Computed values

Calculations on S at the coincidence interface of Cu(111) with two sheets of graphene (one solute atom per 0.66 nm², matched at 12:13 surface cells, rotated by 16.1°, graphene strained by -1.5% and -1.5%) with RPBE+D4 (remark: the same calculation in r2SCAN missed its lab check; an idealized interface, with no sites tried inside the graphene) yield a solute-induced change in the work of separation per solute atom in the Rice-Wang model, solute on the Cu side after fracture (negative = embrittling) of -0.47 eV.
With r²SCAN, we obtain for Cl solute at the Σ9(114)[1-10] STGB in fcc Ir (1 solute atom per 1.25 nm²) (remark: only its sign was checked against measurements; the parted cell's thin grains changed as it relaxed) a Rice-Wang change in work of separation per solute atom, solute at its most stable site on either fracture surface (negative if embrittling) of -4.70 eV and an areal change in separation energy caused by the solute, for the most favorable site on either fracture surface of -0.60 J/m².
Calculations on phosphorus at the coincidence-lattice interface of iridium (111) with the nitrogen-terminated (111) face of TiN (one solute per 1.02 nm² of interface, lattice-matched at 16:13 surface cells with a 13.9° twist, mismatch strain of 0.8% and 0.8% taken up by TiN) with PBEsol (remark: the same calculation in r2SCAN missed its lab check; an idealized interface, with no sites tried inside the TiN) yield a Rice-Wang change in work of separation per solute atom, solute on the TiN fracture surface (negative if embrittling) of -0.75 eV.
With PBEsol, we obtain for Al on the Si site at the (131) twin boundary in C54 TiSi2 (one solute per 0.73 nm² of boundary, lattice parameters ordered a < b < c) (remark: not checked against measurements) a Rice-Wang change in work of separation per solute atom, solute at its most stable site on either fracture surface (negative if embrittling) of -0.20 eV.
Calculations on interfacial Cl at coincident Ir(111)/Ti(0001) (area per solute 1.02 nm², surface cell ratio 16:13, relative rotation 13.9°, residual Ti strain 2.7% / 2.7%) with PBEsol (remark: the same calculation in r2SCAN missed its lab check; an idealized interface, with no sites tried inside the Ti; the interface's composition is only metastable; a lower structure may exist; a lower, rearranged form isn't counted; the conductor would break within itself first) yield a solute-induced change in the work of separation per solute atom in the Rice-Wang model, solute on the Ti side after fracture (negative = embrittling) of -5.95 eV.
Calculations on solute S at the coherent Ir(111)/Ru(0001) heterointerface (area per solute 0.77 nm², surface cell ratio 1:1, relative rotation 0°, residual Ru strain 0.5% / 0.5%) with r²SCAN (remark: this method missed its lab check; an idealized interface, with no sites tried inside the Ru; the conductor would break within itself first) yield a solute-induced change in the work of separation per solute atom in the Rice-Wang model, solute on the Ru side after fracture (negative = embrittling) of -5.13 eV and a ΔW_sep (solute on the Ru fracture surface) of -1.07 J/m².
Calculations on interfacial S at coincident Cu(111)/Ti(0001) (area per solute 0.66 nm², surface cell ratio 4:3, relative rotation 30°, residual Ti strain -0.6% / -0.6%) with RPBE (remark: the same calculation in r2SCAN missed its lab check; an idealized interface, with no sites tried inside the Ti; the conductor would break within itself first) yield a solute-induced change in the work of separation per solute atom in the Rice-Wang model, solute on the Cu side after fracture (negative = embrittling) of -0.71 eV.
With RPBE+D4, we obtain for interstitial H at the coincidence interface of tetragonal MoSi2(110) with two sheets of graphene (solute coverage of one atom per 0.71 nm², surface unit cells matched 4:13, relative rotation 13.9°, 2.1% and 1.8% strain on graphene) (remark: the same calculation in r2SCAN missed its lab check; an idealized interface, with no sites tried inside the graphene) a Rice-Wang change in work of separation per solute atom, solute on the MoSi2 fracture surface (negative if embrittling) of -0.34 eV.
With r²SCAN, we obtain for O at the Cu/β-Si3N4 coincidence phase boundary, (111) plane of Cu against (0001) plane of β-Si3N4 (one solute per 0.50 nm² of interface, lattice-matched at 9:1 surface cells with a 0° twist, mismatch strain of -0.3% and -0.3% taken up by Si3N4) (remark: this method missed its lab check; an idealized interface, with no sites tried inside the Si3N4; the conductor would break within itself first; the fracture surfaces are metastable) a solute-induced change in the work of separation per solute atom in the Rice-Wang model, solute on the Cu side after fracture (negative = embrittling) of 0.39 eV and a ΔW_sep (solute on the Cu fracture surface) of 0.13 J/m².
Calculations on Si substituting for Ru at the Σ3 (112)[1-10] symmetric tilt grain boundary in CsCl-type RuAl (one solute atom per 0.87 nm²) with PBEsol (remark: not checked against measurements) yield a Rice-Wang change in work of separation per solute atom, solute at its most stable site on either fracture surface (negative if embrittling) of -2.29 eV.
With rev-vdW-DF2, we obtain for Cu at the CSL interface of Ru(0001) with two graphene layers (solute coverage of one atom per 0.82 nm², surface unit cells matched 13:16, relative rotation 13.9°, -1% and -1% strain on graphene) (remark: the same calculation in r2SCAN missed its lab check; an idealized interface, with no sites tried inside the graphene) a W_sep(with solute) − W_sep(clean) per solute atom (Rice-Wang, solute on the graphene fracture surface) of 3.20 eV.
With r²SCAN, we obtain for Co at the coincidence-lattice interface of Ru(0001) on Ti(0001) (area per solute 1.01 nm², surface cell ratio 16:13, relative rotation 13.9°, residual Ti strain 2.2% / 2.2%) (remark: this method missed its lab check; an idealized interface, with no sites tried inside the Ti; the conductor would break within itself first) a solute-induced change in the work of separation per solute atom in the Rice-Wang model, solute on the Ru side after fracture (negative = embrittling) of 0.09 eV and a ΔW_sep (solute on the Ru fracture surface) of 0.01 J/m².
Calculations on magnesium at the coincidence-lattice interface of aluminum (111) with the titanium-terminated (111) face of TiN (one solute per 0.90 nm² of interface, lattice-matched at 13:12 surface cells with a 16.1° twist, mismatch strain of -1.7% and -1.7% taken up by TiN) with RPBE (remark: the same calculation in r2SCAN missed its lab check; an idealized interface, with no sites tried inside the TiN; the fracture surfaces are metastable; the conductor would break within itself first) yield a Rice-Wang change in work of separation per solute atom, solute on the TiN fracture surface (negative if embrittling) of -0.24 eV.
With PBEsol, we obtain for interstitial H at the (103)[010] symmetric tilt grain boundary in C11b WSi2 (one solute atom per 1.00 nm²) (remark: not checked against measurements) a Rice-Wang change in work of separation per solute atom, solute at its most stable site on either fracture surface (negative if embrittling) of -1.47 eV.
With PBEsol, we obtain for S substituting for Al at the metastable form of the coincidence interface of Al-terminated θ-CuAl2(001) with Ta-terminated WC-type TaN(0001) (one solute per 1.08 nm² of interface, lattice-matched at 3:15 surface cells with a 15° twist, mismatch strain of 0.1% and -3.7% taken up by TaN) (remark: the same calculation in r2SCAN missed its lab check; an idealized interface, with no sites tried inside the TaN; the clean interface may be only metastable; the fracture surfaces are metastable; the conductor would break within itself first) a Rice-Wang change in work of separation per solute atom, solute on the TaN fracture surface (negative if embrittling) of -3.51 eV.
With r²SCAN, we obtain for interstitial N at the coincidence interface of B20 CoSi(001) with O-terminated α-quartz SiO2(0001) (one solute per 1.54 nm² of interface, lattice-matched at 8:7 surface cells with a 0° twist, mismatch strain of 2.9% and 1.8% taken up by SiO2) (remark: this method missed its lab check; an idealized interface, with no sites tried inside the SiO2; the partner has distorted; the host has moments that may be an artifact; the interface was relaxed in a higher electronic state; the conductor would break within itself first; the fracture surfaces are metastable; the bare oxygen-rich face may have a lower form) a Rice-Wang change in work of separation per solute atom, solute on the CoSi fracture surface (negative if embrittling) of -0.10 eV and an areal change in work of separation caused by the solute (negative if embrittling), solute on the CoSi fracture surface of -0.01 J/m².
With RPBE, we obtain for W at the Rh/β-Si3N4 coincidence phase boundary, (111) plane of Rh against (0001) plane of β-Si3N4 (one solute per 1.56 nm² of interface, lattice-matched at 25:3 surface cells with a 30° twist, mismatch strain of 2% and 2% taken up by Si3N4) (remark: the same calculation in r2SCAN missed its lab check; an idealized interface, with no sites tried inside the Si3N4; includes a transfer of charge that parted faces wouldn't have) a Rice-Wang change in work of separation per solute atom, solute on the Si3N4 fracture surface (negative if embrittling) of 3.70 eV.
Calculations on sulfur impurity at the (11-21)[1-100] symmetric tilt boundary in hexagonal close-packed ruthenium (1 solute atom per 0.84 nm²) with r²SCAN (remark: only its sign was checked against measurements; the host has moments that may be an artifact) yield a Rice-Wang change in work of separation per solute atom, solute left in its as-cleaved position (negative if embrittling) of -2.75 eV and a segregation-induced change in ideal work of fracture per unit area, solute staying at its as-cleaved site of -0.53 J/m².
With RPBE, we obtain for Zn at the Σ3 (111)[1-10] symmetric tilt grain boundary in bcc Mo (one solute atom per 0.69 nm²) (remark: only its sign in r2SCAN was checked against measurements) a Rice-Wang change in work of separation per solute atom, solute left in its as-cleaved position (negative if embrittling) of -0.84 eV.
With r²SCAN, we obtain for Cu-for-Si substitution at the Σ5 (310)[001] STGB of fluorite CoSi2 (1 solute atom per 0.89 nm²) (remark: not checked against measurements; the host has moments that may be an artifact; the fracture surfaces are metastable) a Rice-Wang change in work of separation per solute atom, solute at its most stable site on either fracture surface (negative if embrittling) of -0.27 eV, an areal change in separation energy caused by the solute, for the most favorable site on either fracture surface of -0.05 J/m² and a surface segregation energy from a substitutional site in bulk CoSi2, solute at its most stable site on either fracture surface (negative if bound) of -1.54 eV.
Calculations on O substituting for N at the (11-21) twin boundary in WC-type TaN (one solute atom per 0.66 nm²) with PBEsol (remark: not checked against measurements) yield a Rice-Wang change in work of separation per solute atom, solute at its most stable site on either fracture surface (negative if embrittling) of -1.68 eV.
Calculations on Mg in the fcc-Cu Σ9(111)/(-1-15)[1-10] asymmetric tilt GB (1 solute atom per 1.00 nm²) with RPBE (remark: only its sign in r2SCAN was checked against measurements) yield a Rice-Wang change in work of separation per solute atom, solute left in its as-cleaved position (negative if embrittling) of 0.04 eV.
With r²SCAN, we obtain for Sb substituting for Si at the Σ5 (210)[001] symmetric tilt grain boundary in fluorite NiSi2 (one solute atom per 1.30 nm²) (remark: not checked against measurements; the cut leaves faces that lie above the crystal's plain ones) a Rice-Wang change in work of separation per solute atom, solute at its most stable site on either fracture surface (negative if embrittling) of -1.46 eV, an areal change in separation energy caused by the solute, for the most favorable site on either fracture surface of -0.18 J/m² and a surface segregation energy from a substitutional site in bulk NiSi2, solute at its most stable site on either fracture surface (negative if bound) of -2.96 eV.
Calculations on interstitial H at the coincidence interface of Al-terminated θ-CuAl2(001) with TiN(001) (one solute per 0.72 nm² of interface, lattice-matched at 1:4 surface cells with a 0° twist, mismatch strain of 0.3% and 0.3% taken up by TiN) with RPBE (remark: the same calculation in r2SCAN missed its lab check; an idealized interface, with no sites tried inside the TiN) yield a Rice-Wang change in work of separation per solute atom, solute on the CuAl2 fracture surface (negative if embrittling) of -0.03 eV.
Calculations on As substituting for Si at the coincidence interface of C54 TiSi2(001) with Ta-terminated WC-type TaN(0001) (1 solute per 1.38 nm², 7:19 surface-cell coincidence, twist 4.2°, TaN strain -1.2% and -1.8%, axes set so that a < b < c) with RPBE (remark: the same calculation in r2SCAN missed its lab check; an idealized interface, with no sites tried inside the TaN; the conductor would break within itself first) yield a Rice-Wang change in work of separation per solute atom, solute on the TaN fracture surface (negative if embrittling) of -1.58 eV.
Calculations on Si at the coincidence interface of Ru(0001) with bcc Ta(110) (one solute atom per 0.76 nm², matched at 6:5 surface cells, rotated by 19.5°, Ta strained by 0.2% and -1.8%) with RPBE (remark: the same calculation in r2SCAN missed its lab check; an idealized interface, with no sites tried inside the Ta; the conductor would break within itself first) yield a solute-induced change in the work of separation per solute atom in the Rice-Wang model, solute on the Ta side after fracture (negative = embrittling) of 0.19 eV.
With PBEsol, we obtain for manganese at the Σ3 (112)[1-10] symmetric tilt grain boundary in fcc rhodium (1 solute atom per 0.71 nm²) (remark: only its sign in r2SCAN was checked against measurements) a Rice-Wang change in work of separation per solute atom, solute at its most stable site on either fracture surface (negative if embrittling) of -0.09 eV.
With r²SCAN, we obtain for Zn at the Cu(111)/bcc Ta(110) coincidence interface (area per solute 0.78 nm², surface cell ratio 14:10, relative rotation 10.2°, residual Ta strain 3.1% / -2.7%) (remark: this method missed its lab check; an idealized interface, with no sites tried inside the Ta; the conductor would break within itself first) a solute-induced change in the work of separation per solute atom in the Rice-Wang model, solute on the Cu side after fracture (negative = embrittling) of -0.17 eV and a ΔW_sep (solute on the Cu fracture surface) of -0.04 J/m².
With RPBE, we obtain for interstitial H at the coincidence interface of RuAl(110) with Ta-terminated WC-type TaN(0001) (one solute per 1.51 nm² of interface, lattice-matched at 6:10 surface cells with a 24.7° twist, mismatch strain of 1.6% and -0.5% taken up by TaN) (remark: the same calculation in r2SCAN missed its lab check; an idealized interface, with no sites tried inside the TaN; the conductor would break within itself first) a Rice-Wang change in work of separation per solute atom, solute on the RuAl fracture surface (negative if embrittling) of -0.65 eV.
Calculations on W-for-Al substitution at the Σ5 (310)[001] symmetric tilt grain boundary in NiAl of CsCl type (1 solute atom per 0.78 nm²) with r²SCAN (remark: not checked against measurements; the host has moments that may be an artifact) yield a Rice-Wang change in work of separation per solute atom, solute at its most stable site on either fracture surface (negative if embrittling) of -0.01 eV, an areal change in separation energy caused by the solute, for the most favorable site on either fracture surface of 0.00 J/m² and a surface segregation energy from a substitutional site in bulk NiAl, solute at its most stable site on either fracture surface (negative if bound) of -0.42 eV.
Calculations on carbon at the coincidence-lattice interface of rhodium (111) with the titanium-terminated (111) face of TiN (one solute per 1.00 nm² of interface, lattice-matched at 16:13 surface cells with a 13.9° twist, mismatch strain of -0.4% and -0.4% taken up by TiN) with r²SCAN (remark: this method missed its lab check; an idealized interface, with no sites tried inside the TiN; the conductor would break within itself first) yield a Rice-Wang change in work of separation per solute atom, solute on the TiN fracture surface (negative if embrittling) of -0.20 eV and an areal change in work of separation caused by the solute (negative if embrittling), solute on the TiN fracture surface of -0.03 J/m².
Calculations on interstitial H at the coincidence interface of tetragonal MoSi2(110) with β-Si3N4(0001) (one solute atom per 0.53 nm², matched at 3:1 surface cells, rotated by 29.9°, Si3N4 strained by 3.1% and 2.8%) with PBEsol (remark: the same calculation in r2SCAN missed its lab check; an idealized interface, with no sites tried inside the Si3N4; the fracture surfaces are metastable) yield a Rice-Wang change in work of separation per solute atom, solute on the MoSi2 fracture surface (negative if embrittling) of 0.14 eV.